[HSE06 ΔSCF on r2SCAN+rVV10 geometries] clean In2O3(111) (bixbyite, space group Ia-3), Hf atom (bonded to 4 Cl, and to O of the surface) of intact adsorbed HfCl4, coverage = 0.56/nm2 (remark: its lab check passed, but had no case like this; partly dissociated, with a bond stretched by over 18%; its calibration, in a metal, may not carry over; at best metastable, as a reacted form is lower; less sure for a transition metal in a compound): Hf 4f7/2 core ionization energy (relative to the vacuum level of the surface with no adsorbate, calibrated using one experimental peak) = 21.98 eV
[PBEsol ΔSCF on r2SCAN+rVV10 geometries] HfO2(-111) (monoclinic, fluorinated, F coverage 18.3 nm⁻²), surface Hf atom (bonded to 4 F and 4 O; 2.2 Å below the adsorbate-free surface's top heavy atom; one of 2 alike) beside intact adsorbed TiCl4, coverage = 0.76/nm2 (remark: its lab check passed, but had no case like this; the surface is metastable, as it has a lower form; partly dissociated, with a bond stretched by over 18%; its calibration, in a metal, may not carry over; a bond of the surface opens; less sure for a transition metal in a compound): Hf 4f7/2 core ionization energy (relative to the vacuum level of the surface with no adsorbate, calibrated using one experimental peak) = 24.21 eV
[r2SCAN ΔSCF on r2SCAN+rVV10 geometries] chlorinated α-phase Al2O3(0001) bearing 5.1 terminal chlorine (Cl) and 5.1 bridging OH groups per nm², Hf atom (in C9H24HfN3; bonded to 3 N, and to 2 Cl and O of the surface) of the adsorbed product of the step O-H* + Hf(NEtMe)4 → O-Hf(NEtMe)3* + HNEtMe, coverage = 0.73/nm2 (remark: its lab check passed, but had no case like this; its calibration, in a metal, may not carry over; the product may have lower forms; less sure for a transition metal in a compound): Hf 4f7/2 core ionization energy (relative to the vacuum level of the surface with no adsorbate, calibrated using one experimental peak) = 23.70 eV